crystal & system & method & remark & areal number density of film O to electrode W contacts [per nm²] & shortest O(film)–W(electrode) distance [Å] & average length of interfacial contacts between O atoms of the film and W atoms of the electrode [Å] & areal number density of film Zr to electrode W contacts [per nm²] & shortest Zr(film)–W(electrode) distance [Å] & average length of interfacial contacts between Zr atoms of the film and W atoms of the electrode [Å] \\
\hline
(100) slab of the tetragonal P42/nmc polymorph of Hf0.5Zr0.5O2 between short-circuited W(110) capacitor plates & 8 cation planes thick, ordered alloy, clamped to the polar phase's lattice, pseudocubic indices, fourfold axis in the plane along the polar phase's long axis, bcc W strained to fit the film, abrupt single-domain model, at the wider of its two interfaces & r2SCAN+rVV10 & not checked against measurements & 16.4 & 2.08 & 2.16 & 15.1 & 2.85 & 3.33 \\